At the Boltzmann equation in r2SCAN level, Rb₂B₂Se₇ [C2/c, #15] shows a share of the lattice thermal conductivity that is tunnelling between modes at 300 K by the Boltzmann equation in r2SCAN of 22.00 %, a ratio of the best direction's lattice thermal conductivity to the worst's at 300 K by the Boltzmann equation in r2SCAN of 2.71, a lattice thermal conductivity in its worst direction at 300 K by the Boltzmann equation in r2SCAN of 0.38 W/(m K), a mean width of the phonons, as a share of their frequency, at 300 K by the Boltzmann equation in r2SCAN of 3.70 % and a mean lattice thermal conductivity in r2SCAN at 300 K of 0.60 W/(m K). According to Boltzmann equation in r2SCAN+rVV10, Sr4Se3S [R-3m] has a share of the lattice thermal conductivity that is tunnelling between modes at 300 K by the Boltzmann equation in r2SCAN of 1.91 %, a ratio of the best direction's lattice thermal conductivity to the worst's at 300 K by the Boltzmann equation in r2SCAN of 1.09, a lattice thermal conductivity in its worst direction at 300 K by the Boltzmann equation in r2SCAN of 8.32 W/(m K), a mean width of the phonons, as a share of their frequency, at 300 K by the Boltzmann equation in r2SCAN of 0.82 % and a mean lattice thermal conductivity at 300 K by the Boltzmann equation in r2SCAN of 8.82 W/(m K). At the Boltzmann equation in r2SCAN level, YIn3N4 [Cm] shows a share of the lattice thermal conductivity that is tunnelling between modes at 300 K by the Boltzmann equation in r2SCAN of 0.00 %, a ratio of the best direction's lattice thermal conductivity to the worst's at 300 K by the Boltzmann equation in r2SCAN of 1.40, a lattice thermal conductivity in its worst direction at 300 K by the Boltzmann equation in r2SCAN of 37.51 W/(m K), a mean width of the phonons, as a share of their frequency, at 300 K by the Boltzmann equation in r2SCAN of 0.30 % and a mean lattice thermal conductivity in r2SCAN at 300 K of 44.5 W/(m K). At the Boltzmann equation in r2SCAN level, InSbSe₄ [P2/m, #10] (remark: relaxed again to a c axis 18% longer than its try's) shows a share of the lattice thermal conductivity that is tunnelling between modes at 300 K by the Boltzmann equation in r2SCAN of 2.62 % and a mean width of the phonons, as a share of their frequency, in r2SCAN with dispersion forces at 300 K of 2.1 %. At the Boltzmann equation in r2SCAN level, KAuSe₂ [P4/mbm, #127] shows a share of the lattice thermal conductivity that is tunnelling between modes at 300 K by the Boltzmann equation in r2SCAN of 2.99 %, a ratio of the best direction's lattice thermal conductivity to the worst's at 300 K by the Boltzmann equation in r2SCAN of 11.01, a lattice thermal conductivity in its worst direction at 300 K by the Boltzmann equation in r2SCAN of 0.63 W/(m K), a mean width of the phonons, as a share of their frequency, at 300 K by the Boltzmann equation in r2SCAN of 3.04 % and a mean lattice thermal conductivity in r2SCAN at 300 K of 2.73 W/(m K). At the Boltzmann equation in r2SCAN level, CaHfO₃ (calcium hafnium oxide) [Cmcm, #63] shows a share of the lattice thermal conductivity that is tunnelling between modes at 300 K by the Boltzmann equation in r2SCAN of 4.10 %, a ratio of the best direction's lattice thermal conductivity to the worst's at 300 K by the Boltzmann equation in r2SCAN of 3.10, a lattice thermal conductivity in its worst direction at 300 K by the Boltzmann equation in r2SCAN of 4.45 W/(m K), a mean width of the phonons, as a share of their frequency, in r2SCAN at 300 K of 2.3 % and a mean lattice thermal conductivity in r2SCAN at 300 K of 8.57 W/(m K). According to Boltzmann equation in r2SCAN, Ba2MnTe3 [Pnma] has a share of the lattice thermal conductivity that is tunnelling between modes at 300 K by the Boltzmann equation in r2SCAN of 11.32 % and a mean width of the phonons, as a share of their frequency, in r2SCAN at 300 K of 1.5 %. According to Boltzmann equation in r2SCAN, LuNbN₂ [Pnma, #62] has a share of the lattice thermal conductivity that is tunnelling between modes at 300 K by the Boltzmann equation in r2SCAN of 1.02 % and a mean width of the phonons, as a share of their frequency, in r2SCAN at 300 K of 0.7 %. At the Boltzmann equation in r2SCAN+rVV10 level, Sr2MgAs2 [Ibam] shows a share of the lattice thermal conductivity that is tunnelling between modes at 300 K by the Boltzmann equation in r2SCAN of 6.08 %, a ratio of the lattice thermal conductivity in r2SCAN with dispersion forces at 300 K in the best direction to that in the worst of 1.59, a lattice thermal conductivity in r2SCAN with dispersion forces at 300 K in the worst direction of 2.06 W/(m K), a mean width of the phonons, as a share of their frequency, in r2SCAN with dispersion forces at 300 K of 1.7 % and a mean lattice thermal conductivity at 300 K by the Boltzmann equation in r2SCAN of 2.63 W/(m K). According to Boltzmann equation in r2SCAN, perovskite LaZrO₂N has a share of the lattice thermal conductivity that is tunnelling between modes at 300 K by the Boltzmann equation in r2SCAN of 16.77 %, a ratio of the best direction's lattice thermal conductivity to the worst's at 300 K by the Boltzmann equation in r2SCAN of 1.36, a lattice thermal conductivity in its worst direction at 300 K by the Boltzmann equation in r2SCAN of 3.08 W/(m K), a mean width of the phonons, as a share of their frequency, at 300 K by the Boltzmann equation in r2SCAN of 3.58 % and a mean lattice thermal conductivity at 300 K by the Boltzmann equation in r2SCAN of 3.58 W/(m K). At the Boltzmann equation in r2SCAN+rVV10 level, Ba₂YGaTe₅ [Cmc2₁, #36] shows a share of the lattice thermal conductivity that is tunnelling between modes at 300 K by the Boltzmann equation in r2SCAN of 7.73 %, a ratio of the best direction's lattice thermal conductivity to the worst's at 300 K by the Boltzmann equation in r2SCAN of 4.06, a lattice thermal conductivity in its worst direction at 300 K by the Boltzmann equation in r2SCAN of 0.64 W/(m K), a mean width of the phonons, as a share of their frequency, at 300 K by the Boltzmann equation in r2SCAN of 1.56 %, a mean lattice thermal conductivity at 300 K by the Boltzmann equation in r2SCAN of 1.38 W/(m K) and a mean lattice thermal conductivity in r2SCAN with dispersion forces at 300 K in grains of 50 nm of 0.900 W/(m K). According to Boltzmann equation in r2SCAN, RbCu₂TaSe₄ [Ama2, #40] has a share of the lattice thermal conductivity that is tunnelling between modes at 300 K by the Boltzmann equation in r2SCAN of 18.54 %, a ratio of the best direction's lattice thermal conductivity to the worst's at 300 K by the Boltzmann equation in r2SCAN of 3.48, a lattice thermal conductivity in its worst direction at 300 K by the Boltzmann equation in r2SCAN of 0.22 W/(m K), a mean width of the phonons, as a share of their frequency, at 300 K by the Boltzmann equation in r2SCAN of 4.53 % and a mean lattice thermal conductivity in r2SCAN at 300 K of 0.463 W/(m K). According to Boltzmann equation in r2SCAN+rVV10, Sn₄TeS₃ [Pm, #6] has a share of the lattice thermal conductivity that is tunnelling between modes at 300 K by the Boltzmann equation in r2SCAN of 8.84 %, a ratio of the best direction's lattice thermal conductivity to the worst's at 300 K by the Boltzmann equation in r2SCAN of 4.04, a lattice thermal conductivity in its worst direction at 300 K by the Boltzmann equation in r2SCAN of 0.57 W/(m K), a mean width of the phonons, as a share of their frequency, at 300 K by the Boltzmann equation in r2SCAN of 2.78 % and a mean lattice thermal conductivity at 300 K by the Boltzmann equation in r2SCAN of 1.27 W/(m K). According to Boltzmann equation in r2SCAN, Mg₂HgZn₂Se₅ [I-4m2, #119] has a share of the lattice thermal conductivity that is tunnelling between modes at 300 K by the Boltzmann equation in r2SCAN of 6.00 %, a ratio of the lattice thermal conductivity in r2SCAN at 300 K in the best direction to that in the worst of 3.66, a lattice thermal conductivity in r2SCAN at 300 K in the worst direction of 0.79 W/(m K), a mean width of the phonons, as a share of their frequency, in r2SCAN at 300 K of 3.7 % and a mean lattice thermal conductivity at 300 K by the Boltzmann equation in r2SCAN of 2.20 W/(m K). At the Boltzmann equation in r2SCAN level, La₃AlO₆ [Cmc2₁, #36] shows a share of the lattice thermal conductivity that is tunnelling between modes at 300 K by the Boltzmann equation in r2SCAN of 12.46 %, a ratio of the lattice thermal conductivity in r2SCAN at 300 K in the best direction to that in the worst of 1.79, a lattice thermal conductivity in r2SCAN at 300 K in the worst direction of 2.29 W/(m K), a mean width of the phonons, as a share of their frequency, in r2SCAN at 300 K of 2.5 % and a mean lattice thermal conductivity at 300 K by the Boltzmann equation in r2SCAN of 3.10 W/(m K). At the Boltzmann equation in r2SCAN level, CaCd₂O₃ [Cmcm, #63] shows a share of the lattice thermal conductivity that is tunnelling between modes at 300 K by the Boltzmann equation in r2SCAN of 1.91 %, a ratio of the best direction's lattice thermal conductivity to the worst's at 300 K by the Boltzmann equation in r2SCAN of 2.38, a lattice thermal conductivity in its worst direction at 300 K by the Boltzmann equation in r2SCAN of 7.92 W/(m K), a mean width of the phonons, as a share of their frequency, at 300 K by the Boltzmann equation in r2SCAN of 2.69 % and a mean lattice thermal conductivity at 300 K by the Boltzmann equation in r2SCAN of 11.60 W/(m K). At the Boltzmann equation in r2SCAN level, SmVO4 [I41/amd] shows a share of the lattice thermal conductivity that is tunnelling between modes at 300 K by the Boltzmann equation in r2SCAN of 3.43 %, a ratio of the best direction's lattice thermal conductivity to the worst's at 300 K by the Boltzmann equation in r2SCAN of 1.27, a lattice thermal conductivity in r2SCAN at 300 K in the worst direction of 8.20 W/(m K), a mean width of the phonons, as a share of their frequency, at 300 K by the Boltzmann equation in r2SCAN of 1.95 % and a mean lattice thermal conductivity at 300 K by the Boltzmann equation in r2SCAN of 8.95 W/(m K). At the Boltzmann equation in r2SCAN+rVV10 level, BaTeS3 [Pnma] shows a share of the lattice thermal conductivity that is tunnelling between modes at 300 K by the Boltzmann equation in r2SCAN of 22.91 %, a ratio of the best direction's lattice thermal conductivity to the worst's at 300 K by the Boltzmann equation in r2SCAN of 1.12, a lattice thermal conductivity in its worst direction at 300 K by the Boltzmann equation in r2SCAN of 0.72 W/(m K), a mean width of the phonons, as a share of their frequency, at 300 K by the Boltzmann equation in r2SCAN of 5.90 % and a mean lattice thermal conductivity at 300 K by the Boltzmann equation in r2SCAN of 0.75 W/(m K). At the Boltzmann equation in r2SCAN level, LiMgBN2 [I-4m2] shows a share of the lattice thermal conductivity that is tunnelling between modes at 300 K by the Boltzmann equation in r2SCAN of 1.00 %, a ratio of the best direction's lattice thermal conductivity to the worst's at 300 K by the Boltzmann equation in r2SCAN of 1.31, a lattice thermal conductivity in its worst direction at 300 K by the Boltzmann equation in r2SCAN of 28.22 W/(m K), a mean width of the phonons, as a share of their frequency, at 300 K by the Boltzmann equation in r2SCAN of 1.00 % and a mean lattice thermal conductivity in r2SCAN at 300 K of 33.97 W/(m K). At the Boltzmann equation in r2SCAN level, RaZn₂O₃ [Immm, #71] shows a share of the lattice thermal conductivity that is tunnelling between modes at 300 K by the Boltzmann equation in r2SCAN of 13.30 %, a ratio of the best direction's lattice thermal conductivity to the worst's at 300 K by the Boltzmann equation in r2SCAN of 1.22, a lattice thermal conductivity in its worst direction at 300 K by the Boltzmann equation in r2SCAN of 2.89 W/(m K), a mean width of the phonons, as a share of their frequency, at 300 K by the Boltzmann equation in r2SCAN of 6.33 % and a mean lattice thermal conductivity in r2SCAN at 300 K of 3.15 W/(m K). At the Boltzmann equation in r2SCAN level, Cd2TeSe [R3m] shows a share of the lattice thermal conductivity that is tunnelling between modes at 300 K by the Boltzmann equation in r2SCAN of 1.61 %, a ratio of the best direction's lattice thermal conductivity to the worst's at 300 K by the Boltzmann equation in r2SCAN of 1.02, a lattice thermal conductivity in its worst direction at 300 K by the Boltzmann equation in r2SCAN of 4.25 W/(m K), a mean width of the phonons, as a share of their frequency, at 300 K by the Boltzmann equation in r2SCAN of 3.02 % and a mean lattice thermal conductivity at 300 K by the Boltzmann equation in r2SCAN of 4.31 W/(m K). According to Boltzmann equation in r2SCAN, corundum-type Mg4Ta2O9 [P-3c1] has a share of the lattice thermal conductivity that is tunnelling between modes at 300 K by the Boltzmann equation in r2SCAN of 6.66 %, a ratio of the best direction's lattice thermal conductivity to the worst's at 300 K by the Boltzmann equation in r2SCAN of 1.13, a lattice thermal conductivity in r2SCAN at 300 K in the worst direction of 7.55 W/(m K), a mean width of the phonons, as a share of their frequency, at 300 K by the Boltzmann equation in r2SCAN of 1.62 % and a mean lattice thermal conductivity at 300 K by the Boltzmann equation in r2SCAN of 7.87 W/(m K). At the Boltzmann equation in r2SCAN level, RbScTe₂ [R-3m, #166] shows a share of the lattice thermal conductivity that is tunnelling between modes at 300 K by the Boltzmann equation in r2SCAN of 3.50 %, a ratio of the best direction's lattice thermal conductivity to the worst's at 300 K by the Boltzmann equation in r2SCAN of 1.29, a lattice thermal conductivity in its worst direction at 300 K by the Boltzmann equation in r2SCAN of 2.22 W/(m K), a mean width of the phonons, as a share of their frequency, at 300 K by the Boltzmann equation in r2SCAN of 2.21 % and a mean lattice thermal conductivity in r2SCAN at 300 K of 2.65 W/(m K). According to Boltzmann equation in r2SCAN, rock-salt holmium(III) nitride has a share of the lattice thermal conductivity that is tunnelling between modes at 300 K by the Boltzmann equation in r2SCAN of 1.00 %, a ratio of the best direction's lattice thermal conductivity to the worst's at 300 K by the Boltzmann equation in r2SCAN of 1.00, a lattice thermal conductivity in its worst direction at 300 K by the Boltzmann equation in r2SCAN of 21.40 W/(m K), a mean width of the phonons, as a share of their frequency, at 300 K by the Boltzmann equation in r2SCAN of 1.70 % and a mean lattice thermal conductivity in r2SCAN at 300 K of 21.4 W/(m K). According to Boltzmann equation in r2SCAN, In₂GeS [I-42d, #122] has a share of the lattice thermal conductivity that is tunnelling between modes at 300 K by the Boltzmann equation in r2SCAN of 1.53 %, a ratio of the best direction's lattice thermal conductivity to the worst's at 300 K by the Boltzmann equation in r2SCAN of 1.04, a lattice thermal conductivity in its worst direction at 300 K by the Boltzmann equation in r2SCAN of 7.86 W/(m K), a mean width of the phonons, as a share of their frequency, at 300 K by the Boltzmann equation in r2SCAN of 1.02 % and a mean lattice thermal conductivity in r2SCAN at 300 K of 8.06 W/(m K). At the Boltzmann equation in r2SCAN level, Zn₅Te₄S [Imm2, #44] shows a share of the lattice thermal conductivity that is tunnelling between modes at 300 K by the Boltzmann equation in r2SCAN of 1.32 %, a ratio of the best direction's lattice thermal conductivity to the worst's at 300 K by the Boltzmann equation in r2SCAN of 1.24, a lattice thermal conductivity in its worst direction at 300 K by the Boltzmann equation in r2SCAN of 7.68 W/(m K), a mean width of the phonons, as a share of their frequency, at 300 K by the Boltzmann equation in r2SCAN of 1.36 % and a mean lattice thermal conductivity at 300 K by the Boltzmann equation in r2SCAN of 8.57 W/(m K). At the Boltzmann equation in r2SCAN level, Sr₄SeS₃ [C2/m, #12] shows a share of the lattice thermal conductivity that is tunnelling between modes at 300 K by the Boltzmann equation in r2SCAN of 2.28 %, a ratio of the best direction's lattice thermal conductivity to the worst's at 300 K by the Boltzmann equation in r2SCAN of 1.23, a lattice thermal conductivity in its worst direction at 300 K by the Boltzmann equation in r2SCAN of 5.81 W/(m K), a mean width of the phonons, as a share of their frequency, at 300 K by the Boltzmann equation in r2SCAN of 1.16 % and a mean lattice thermal conductivity in r2SCAN at 300 K of 6.52 W/(m K). At the Boltzmann equation in r2SCAN+rVV10 level, Tl2CdGeTe4 [I-42m] shows a share of the lattice thermal conductivity that is tunnelling between modes at 300 K by the Boltzmann equation in r2SCAN of 21.86 %, a ratio of the best direction's lattice thermal conductivity to the worst's at 300 K by the Boltzmann equation in r2SCAN of 2.33, a lattice thermal conductivity in its worst direction at 300 K by the Boltzmann equation in r2SCAN of 0.25 W/(m K), a mean width of the phonons, as a share of their frequency, at 300 K by the Boltzmann equation in r2SCAN of 6.37 %, a mean lattice thermal conductivity at 300 K by the Boltzmann equation in r2SCAN of 0.35 W/(m K) and a mean lattice thermal conductivity in r2SCAN with dispersion forces at 300 K in grains of 20 nm of 0.277 W/(m K). At the Boltzmann equation in r2SCAN level, GdScS₃ [Pnma, #62] shows a share of the lattice thermal conductivity that is tunnelling between modes at 300 K by the Boltzmann equation in r2SCAN of 13.37 % and a mean width of the phonons, as a share of their frequency, at 300 K by the Boltzmann equation in r2SCAN of 2.27 %. At the Boltzmann equation in r2SCAN level, YNbN2 [P63/mmc] shows a share of the lattice thermal conductivity that is tunnelling between modes at 300 K by the Boltzmann equation in r2SCAN of 0.08 % and a mean width of the phonons, as a share of their frequency, in r2SCAN at 300 K of 0.3 %. At the Boltzmann equation in r2SCAN level, SrAlTaO₅ [C2/c, #15] shows a share of the lattice thermal conductivity that is tunnelling between modes at 300 K by the Boltzmann equation in r2SCAN of 9.27 %, a ratio of the lattice thermal conductivity in r2SCAN at 300 K in the best direction to that in the worst of 1.82, a lattice thermal conductivity in r2SCAN at 300 K in the worst direction of 3.22 W/(m K), a mean width of the phonons, as a share of their frequency, in r2SCAN at 300 K of 2.3 % and a mean lattice thermal conductivity at 300 K by the Boltzmann equation in r2SCAN of 4.38 W/(m K). At the Boltzmann equation in r2SCAN level, Ca₅Sb₂Te₂ [Cmce, #64] shows a share of the lattice thermal conductivity that is tunnelling between modes at 300 K by the Boltzmann equation in r2SCAN of 21.00 %, a ratio of the best direction's lattice thermal conductivity to the worst's at 300 K by the Boltzmann equation in r2SCAN of 1.20, a lattice thermal conductivity in its worst direction at 300 K by the Boltzmann equation in r2SCAN of 0.83 W/(m K), a mean width of the phonons, as a share of their frequency, at 300 K by the Boltzmann equation in r2SCAN of 3.40 %, a mean lattice thermal conductivity at 300 K by the Boltzmann equation in r2SCAN of 0.94 W/(m K) and a mean lattice thermal conductivity in r2SCAN at 300 K in grains of 20 nm of 0.61 W/(m K).